Computed values

Crystal & Space group & Functional & Result \\
\hline
Na$_2$CdSiO$_4$ & I$\bar{4}$2m, no. 121 & DFT-r2SCAN & net spin moment 0.00 μ_B/atom \\
BaCa$_2$MgSi$_2$O$_8$ & P$\bar{3}$, no. 147 & DFT-HSE06 & calculated energy gap 6.94 eV \\